Calculated properties

| crystal | system | theory | remark | Bader charge of O (with the core hole, counting its charge) [e] | adsorbate's gain of Bader electrons with the core hole (which overstates the charge transfer) |
|---|---|---|---|---|---|
| SiO2 (amorphous, Si-CH3 coverage 4.1 nm⁻²) | O atom (in O4Ru; bonded to Ru, and to C of the surface) of reacted RuO4 (turned into CH3O4Ru (with CH3 from the slab, on Si)), 0.69 nm⁻² coverage | r2SCAN on r2SCAN+rVV10 geometries | one small patch, and a learned potential made the glass; other products may be lower; less sure, as electrons probably drifted into a level that the hole pulls down | -0.58 | 0.30 |